Formula & Symmetry & Case & Method & Remark & Substitution energy E$_{sub}$ [eV] \\
\hline
Fe3Si & Fm-3m & Na substituting for Fe (next to 4 Fe and 4 Si), 1 in 24 & r²SCAN+rVV10 & - & 2.9 \\
Sr2Pt3Al4Ge & P-4m2 & Zn substituting for Ge, 1 in 4 & DFT-HSE06 & doubtful & 0.1 \\
BaLaTi2O5 & P4/mmm & K substituting for Ba, 1 in 4 & DFT-PBEsol & - & 1.1 \\
La2Pd4As3P & P-4m2 & Ag substituting for Pd (site 1 of 3), 1 in 16 & r²SCAN+SOC & - & 0.9 \\
Nb$_2$CSb & R$\bar{3}$m & substitutional tin impurity at the antimony site (SnSb), 1 in every 13 substituted & TM & doubtful: it includes the strain energy of another functional's geometry & -0.2 \\
Y2Pd9Te & P4/mmm & Zr substituting for Y, 1 in 4 & DFT-r2SCAN & - & 0.1 \\
antiferrodistortive STO & - & substitutional iridium impurity at the titanium site (IrTi), 1 in every 8 substituted & r²SCAN+D3(BJ)-ATM & - & 8.0 \\
ordered PtSSe$_{0.5}$Te$_{0.5}$ & P3m1 & substitutional arsenic impurity at the tellurium site (AsTe) (site 2 of 2), 1 in every 6 substituted & PET-OMat-S (machine-learned potential) & doubtful: it includes the strain energy of another functional's geometry & 0.0 \\